Calculations on Na2MnBr2Cl2 in Cmmm with HSE06 yield a calculated min. direct gap of 4.58 eV.
With r2SCAN+SOC, we obtain for C18H12N6 in P-1 an E_g (r2SCAN+SOC) of 2.93 eV.
With r2SCAN, we obtain for Ba2Ag2Zn15 in R-3m a Bader partial charge averaged over Ba sites of 1.13 e, a Bader partial charge averaged over Ag sites of -0.31 e and a Bader partial charge averaged over Zn sites of -0.11 e.
With HSE06, we obtain for Na2PbSnF6 in R3 a calculated energy band gap of 4.90 eV.